DFT results

amorphous InGaZnO4 (a-InGaZnO4), O atom (bonded to 1 In, 1 Ga and 1 Zn; 3.15 Å from the defect) at an O vacancy (charge +2; the missing O was bonded to 2 Ga and 1 Zn; nearest metals Ga at 2.3 Å, Zn at 2.4 Å, Ga at 2.4 Å, Ga at 3.1 Å and In at 3.5 Å) by DFT-r2SCAN (remark: such values missed their lab check; a learned potential made the glass) -> C_Q (e²qQ/h) of ¹⁷O 4.39 MHz, quadrupole asymmetry parameter η 0.45
a-In–Ga–Zn–O with cation ratio In:Ga:Zn = 1:1:4, O atom (bonded to 4 Zn; to 1 In and 3 Zn without the defect; 2.30 Å from the defect) at interstitial H (charge -1; as a hydroxyl; nearest metals Zn at 2.5 Å, Zn at 2.6 Å, In at 2.7 Å, In at 2.8 Å and Zn at 2.9 Å) by HSE06 on r²SCAN geometries (remark: such values missed their lab check; a learned potential made the glass; it may ionize in a larger cell; metals trap two of the electrons, and in HSE06 such forms are almost never as stable as charge +1) -> C_Q (e²qQ/h) of ¹⁷O 3.49 MHz